{"compound": "CaYIn6", "space_group": "P4/mmm", "system": "La substituting for Y, 1 in 4", "method": "r²SCAN+SOC", "density of states within about 0.4 eV of the Fermi level [states/eV per atom]": 0.449}
{"compound": "ZrTiTa2Si8", "space_group": "Amm2", "system": "neutral H interstitial, 36-atom cell", "method": "r2SCAN", "density of states within about 0.4 eV of the Fermi level [states/eV per atom]": 0.393}
{"compound": "tetragonal Ti2NbAl9", "space_group": "I4/mmm, No. 139", "method": "v2-sregTM", "density of states within about 0.4 eV of the Fermi level [states/eV per atom]": 0.356}
{"compound": "TaCo2Al", "space_group": "Fm-3m", "system": "Pd substituting for Co, 1 in 16", "method": "OFR2", "density of states within about 0.4 eV of the Fermi level [states/eV per atom]": 0.288, "spin polarisation near the Fermi level [%]": 40.23, "net spin moment of the cell [μB]": 17, "largest spin moment on one atom [μB]": 1.160}
{"compound": "tetragonal Ba2CuGa3Ge4", "space_group": "P-4m2, No. 115", "system": "neutral H interstitial defect (H_i), 30-site supercell", "method": "r²SCAN+SOC", "density of states within about 0.4 eV of the Fermi level [states/eV per atom]": 0.271}
{"compound": "PdPt11Te6", "space_group": "P1", "system": "far pair", "method": "r2SCAN", "density of states within about 0.4 eV of the Fermi level [states/eV per atom]": 0.427}
{"compound": "tetragonal Nb2Al", "space_group": "I4/mcm, No. 140", "method": "r²SCAN+SOC", "density of states within about 0.4 eV of the Fermi level [states/eV per atom]": 0.670}
{"compound": "1T-titanium diselenide", "system": "Ca atom occupying a Ti lattice site (Ca_Ti), 1/9 substitution", "method": "optB88-vdW", "density of states within about 0.4 eV of the Fermi level [states/eV per atom]": 0.300}
{"compound": "monoclinic PtNi5GeSi5", "space_group": "Pm, No. 6", "system": "neutral B interstitial defect (B_i), 24-site supercell", "method": "HSE06", "density of states within about 0.4 eV of the Fermi level [states/eV per atom]": 0.242}
{"compound": "hexagonal Ni5Ge3", "space_group": "P6_3/mcm, No. 193", "system": "Sb atom occupying a Ge lattice site (Sb_Ge), 1/12 substitution", "method": "LDA", "density of states within about 0.4 eV of the Fermi level [states/eV per atom]": 0.443}
{"compound": "rhombohedral MgSn2", "space_group": "R32, No. 155", "system": "neutral vacant Sn site (Vac_Sn) (next to 6 Mg and 6 Sn), 24-site supercell", "method": "PBEsol", "remark": "doubtful", "density of states within about 0.4 eV of the Fermi level [states/eV per atom]": 0.491}
{"compound": "cubic AgRh5Se8", "space_group": "F-43m, No. 216", "method": "WC", "density of states within about 0.4 eV of the Fermi level [states/eV per atom]": 0.556}
{"compound": "trigonal TiSn2S6", "space_group": "P-31m, No. 162", "system": "Sb atom occupying a Sn lattice site (Sb_Sn), dopant: Sb, 25%", "method": "LDA", "density of states within about 0.4 eV of the Fermi level [states/eV per atom]": 0.276}
{"compound": "monoclinic IrRuRh3Pt2", "space_group": "Cm, No. 8", "method": "PBEsol", "density of states within about 0.4 eV of the Fermi level [states/eV per atom]": 1.262, "shear modulus (Hill average) [GPa]": 172.5, "Young's modulus (Hill average) [GPa]": 437.4, "highest zone-centre vibration of the computed cell [cm⁻¹]": 221.5, "energy of mixing from Ru2Rh3Pt2 and Ir2Rh3Pt2 in the C2/m structure [meV/atom]": -4.607, "Poisson's ratio (Hill average)": 0.268}
{"compound": "tetragonal La4SnSb2", "space_group": "I-42d, No. 122", "system": "neutral antisite Sn on the Sb sublattice (Sn_Sb), 28-site supercell", "method": "HSEsol", "density of states within about 0.4 eV of the Fermi level [states/eV per atom]": 0.750}
{"compound": "tetragonal Rh2In2Sn", "space_group": "P4/mbm, No. 127", "system": "Ge atom occupying a Sn lattice site (Ge_Sn), 1/6 substitution", "method": "BEEF-vdW", "density of states within about 0.4 eV of the Fermi level [states/eV per atom]": 0.484}
{"compound": "hexagonal PdAuAg6", "space_group": "P-6m2, No. 187", "system": "neutral interstitial Ag (Ag_i), 24-site supercell", "method": "r2SCAN", "density of states within about 0.4 eV of the Fermi level [states/eV per atom]": 0.260}
{"compound": "1T-silicon ditelluride", "system": "Ag atom occupying a Si lattice site (Ag_Si), 1/9 substitution", "method": "vdW-DF-C09", "density of states within about 0.4 eV of the Fermi level [states/eV per atom]": 0.418}
{"compound": "Ag3CuIn8", "space_group": "P422", "method": "PBEsol", "density of states within about 0.4 eV of the Fermi level [states/eV per atom]": 0.371}
{"compound": "Ca2YAg", "space_group": "P4mm", "system": "neutral Y vacancy, 32-atom cell", "method": "HSE06", "density of states within about 0.4 eV of the Fermi level [states/eV per atom]": 0.790}
{"compound": "cubic TiVMoCo", "space_group": "F-43m, No. 216", "system": "neutral vacant Ti site (Va_Ti), 32-site supercell", "method": "r²SCAN+rVV10", "density of states within about 0.4 eV of the Fermi level [states/eV per atom]": 0.706}
{"compound": "Ti6Ni7Al16", "space_group": "Fm-3m", "system": "neutral Ni-on-Ti antisite, 29-atom cell", "method": "LDA", "density of states within about 0.4 eV of the Fermi level [states/eV per atom]": 0.525}
{"compound": "orthorhombic Ir4NiPd4", "space_group": "Imm2, No. 44", "method": "r2SCAN", "density of states within about 0.4 eV of the Fermi level [states/eV per atom]": 1.388, "energy of mixing from Ir4Ni5 and Ir4Pd5 in the I4/mmm structure [meV/atom]": 16.33}
{"compound": "orthorhombic Fe3NiB4", "space_group": "Imm2, No. 44", "method": "r2SCAN", "density of states within about 0.4 eV of the Fermi level [states/eV per atom]": 0.450, "spin polarisation near the Fermi level [%]": -33.49, "largest spin moment on one atom [μB]": 1.777}